At the PET-OMAD-S (machine-learned potential) level, Ga3Al3Sb5P [#8] shows a Voigt–Reuss–Hill shear modulus of 28.52 GPa, a modulus of elasticity (Hill average) of 72.52 GPa, a highest phonon frequency at q = 0 for the cell used in the calculation of 385.3 1/cm, a formation energy referenced to the Cm phases of GaAlP2 and GaAlSb2 of 33.05 meV/atom, a Poisson's ratio (Voigt–Reuss–Hill average) of 0.272 and a H_V (empirical estimate) of 4.306 GPa.

According to SevenNet-l3i5 (machine-learned potential), GaAlBi2 [P3m1] has a Voigt–Reuss–Hill shear modulus of 11.23 GPa, a modulus of elasticity (Hill average) of 30.72 GPa, an elastic stiffness c11 of 56.04 GPa, an elastic stiffness c12 of 33.69 GPa, an elastic stiffness c13 of 28.04 GPa and an elastic stiffness c33 of 56.19 GPa.

At the PET-OMat-S+D3(BJ) (machine-learned potential) level, Al2TeSe [P-6m2] shows a Voigt–Reuss–Hill shear modulus of 16.73 GPa, a modulus of elasticity (Hill average) of 41.92 GPa, an elastic stiffness c11 of 80.55 GPa, an elastic stiffness c12 of 21.22 GPa, an elastic stiffness c13 of 8.59 GPa and an elastic stiffness c33 of 37.82 GPa.

According to SevenNet-0 (machine-learned potential), Bi4O4TeSe [#65] has a Voigt–Reuss–Hill shear modulus of 29.41 GPa, a modulus of elasticity (Hill average) of 77.44 GPa, a highest phonon frequency at q = 0 for the cell used in the calculation of 418.6 1/cm, a formation energy referenced to the I4/mmm phases of Bi2O2Se and Bi2O2Te of 5.522 meV/atom, a Poisson's ratio (Voigt–Reuss–Hill average) of 0.317 and a longitudinal acoustic velocity (polycrystalline average) of 3.448 km/s.

According to PET-OMAD-S (machine-learned potential), Ti2CSi [#11] has a Voigt–Reuss–Hill shear modulus of 94.11 GPa and a modulus of elasticity (Hill average) of 237.8 GPa.

At the SevenNet-0 (machine-learned potential) level, GeCSi6O16 [P-4] shows a Voigt–Reuss–Hill shear modulus of 33.31 GPa, a modulus of elasticity (Hill average) of 74.10 GPa, an elastic stiffness c11 of 60.98 GPa, an elastic stiffness c12 of 0.46 GPa, an elastic stiffness c13 of 23.44 GPa and an elastic stiffness c33 of 86.97 GPa.

At the PET-OMAD-S+D3(BJ) (machine-learned potential) level, ordered SrSe0.75S0.25 [#221] shows a Voigt–Reuss–Hill shear modulus of 30.12 GPa, a modulus of elasticity (Hill average) of 75.20 GPa, a highest phonon frequency at q = 0 for the cell used in the calculation of 178.8 1/cm, a formation energy referenced to the Fm-3m phases of SrSe and SrS of 10.02 meV/atom, a Poisson's ratio (Voigt–Reuss–Hill average) of 0.248 and a longitudinal acoustic velocity (polycrystalline average) of 4.413 km/s.

At the PET-OMAD-S (machine-learned potential) level, SnSi2Ge3 [I-4m2] shows a Voigt–Reuss–Hill shear modulus of 31.58 GPa, a modulus of elasticity (Hill average) of 81.35 GPa, an elastic stiffness c11 of 114.9 GPa, an elastic stiffness c12 of 29.52 GPa, an elastic stiffness c13 of 47.73 GPa and an elastic stiffness c33 of 95.53 GPa.

According to MACE-MPA-0 (machine-learned potential), Sc2Al3In3O12 [#146] has a Voigt–Reuss–Hill shear modulus of 82.25 GPa, a modulus of elasticity (Hill average) of 212.9 GPa, an elastic stiffness c11 of 316.6 GPa, an elastic stiffness c12 of 148.5 GPa, an elastic stiffness c13 of 97.67 GPa and an elastic stiffness c33 of 254.4 GPa.

According to SevenNet-l3i5 (machine-learned potential), InGaAl10As12 [#38] has a Voigt–Reuss–Hill shear modulus of 30.52 GPa, a modulus of elasticity (Hill average) of 78.82 GPa, a highest phonon frequency at q = 0 for the cell used in the calculation of 359.0 1/cm, a formation energy referenced to the Pmm2 phases of GaAl5As6 and InAl5As6 of -0.077 meV/atom, a Poisson's ratio (Voigt–Reuss–Hill average) of 0.291 and a H_V (empirical estimate) of 4.609 GPa.

At the rigid-ion Morse (force field) level, Ba2SrTi3O9 [P-3m1] shows a Voigt–Reuss–Hill shear modulus of 89.52 GPa, a modulus of elasticity (Hill average) of 227.3 GPa, a highest phonon frequency at q = 0 for the cell used in the calculation of 760.0 1/cm, a Poisson's ratio (Voigt–Reuss–Hill average) of 0.270, a longitudinal acoustic velocity (polycrystalline average) of 7.044 km/s and a polycrystalline transverse sound velocity of 3.956 km/s.

According to PW91, Ag2ReTcO8 [#82] has a Voigt–Reuss–Hill shear modulus of 12.52 GPa and a highest phonon frequency at q = 0 for the cell used in the calculation of 929.7 1/cm.

At the GGA-PBE level, PbSi3Ge4 [#215] shows a Voigt–Reuss–Hill shear modulus of 41.08 GPa, a modulus of elasticity (Hill average) of 100.3 GPa, a highest phonon frequency at q = 0 for the cell used in the calculation of 362.9 1/cm and a formation energy referenced to the F-43m phases of SiGe and PbGe of 68.24 meV/atom.

At the MACE-MPA-0 (machine-learned potential) level, Pd4Au3Ag2In3 [#44] shows a Voigt–Reuss–Hill shear modulus of 29.37 GPa, a modulus of elasticity (Hill average) of 80.85 GPa, a Poisson's ratio (Voigt–Reuss–Hill average) of 0.376, a longitudinal acoustic velocity (polycrystalline average) of 3.466 km/s, a polycrystalline transverse sound velocity of 1.544 km/s and a Debye characteristic temperature from elastic data of 199.0 K.

According to GGA-PBEsol, KRbHfCl6 [#216] has a Voigt–Reuss–Hill shear modulus of 8.54 GPa, a modulus of elasticity (Hill average) of 21.92 GPa, a highest phonon frequency at q = 0 for the cell used in the calculation of 340.8 1/cm, a Poisson's ratio (Voigt–Reuss–Hill average) of 0.283, a longitudinal acoustic velocity (polycrystalline average) of 2.845 km/s and a polycrystalline transverse sound velocity of 1.565 km/s.

According to SevenNet-l3i5 (machine-learned potential), Sc3AlGa4O12 [R3] has a Voigt–Reuss–Hill shear modulus of 75.49 GPa, a modulus of elasticity (Hill average) of 199.7 GPa, a highest phonon frequency at q = 0 for the cell used in the calculation of 666.2 1/cm, a formation energy referenced to the R-3 phases of AlGaO3 and ScGaO3 of 18.68 meV/atom, a Poisson's ratio (Voigt–Reuss–Hill average) of 0.323 and a longitudinal acoustic velocity (polycrystalline average) of 7.619 km/s.

According to SevenNet-l3i5 (machine-learned potential), CrCS [#31] (remark: doubtful: it relaxed to a cell whose proportions differ from the given one's by over 8%) has a Voigt–Reuss–Hill shear modulus of 45.14 GPa, a modulus of elasticity (Hill average) of 122.7 GPa, a Poisson's ratio (Voigt–Reuss–Hill average) of 0.359, a longitudinal acoustic velocity (polycrystalline average) of 6.587 km/s, a polycrystalline transverse sound velocity of 3.089 km/s and a Debye characteristic temperature from elastic data of 462.2 K.

According to MACE-MPA-0 (machine-learned potential), Pb6S5Se [#12] has a Voigt–Reuss–Hill shear modulus of 24.13 GPa, a modulus of elasticity (Hill average) of 62.15 GPa, a Poisson's ratio (Voigt–Reuss–Hill average) of 0.288, a longitudinal acoustic velocity (polycrystalline average) of 3.310 km/s, a polycrystalline transverse sound velocity of 1.807 km/s and a Debye characteristic temperature from elastic data of 198.2 K.

At the GGA-PBEsol level, ordered Mg0.6Zn0.4O [#12] shows a Voigt–Reuss–Hill shear modulus of 99.29 GPa and a modulus of elasticity (Hill average) of 249.4 GPa.

According to PET-OMat-S (machine-learned potential), La2CoNi7Zn2 [#187] has a Voigt–Reuss–Hill shear modulus of 53.06 GPa, a modulus of elasticity (Hill average) of 139.0 GPa, an elastic stiffness c11 of 180.2 GPa, an elastic stiffness c12 of 90.50 GPa, an elastic stiffness c13 of 79.76 GPa and an elastic stiffness c33 of 239.2 GPa.

According to MACE-MPA-0 (machine-learned potential), GaScO3 [#155] has a Voigt–Reuss–Hill shear modulus of 76.43 GPa, a modulus of elasticity (Hill average) of 200.5 GPa, an elastic stiffness c11 of 305.0 GPa, an elastic stiffness c12 of 140.8 GPa, an elastic stiffness c13 of 112.1 GPa and an elastic stiffness c33 of 264.7 GPa.

According to GGA-PBE, Mg6As2BiSb [#42] has a Voigt–Reuss–Hill shear modulus of 18.68 GPa, a modulus of elasticity (Hill average) of 48.16 GPa, a highest phonon frequency at q = 0 for the cell used in the calculation of 304.6 1/cm and a formation energy referenced to the Pmm2 phases of Mg3AsSb and Mg3AsBi of -0.169 meV/atom.

According to Stillinger-Weber (force field), ordered HgS0.2Te0.8 [#44] has a Voigt–Reuss–Hill shear modulus of 14.95 GPa, a modulus of elasticity (Hill average) of 40.51 GPa, a Poisson's ratio (Voigt–Reuss–Hill average) of 0.355, a longitudinal acoustic velocity (polycrystalline average) of 2.866 km/s, a polycrystalline transverse sound velocity of 1.359 km/s and a Debye characteristic temperature from elastic data of 143.8 K.

At the PET-OMat-S (machine-learned potential) level, HfTiGeSi3 [#5] shows a Voigt–Reuss–Hill shear modulus of 87.99 GPa, a modulus of elasticity (Hill average) of 214.4 GPa, a Poisson's ratio (Voigt–Reuss–Hill average) of 0.218, a longitudinal acoustic velocity (polycrystalline average) of 6.016 km/s, a polycrystalline transverse sound velocity of 3.611 km/s and a Debye characteristic temperature from elastic data of 474.8 K.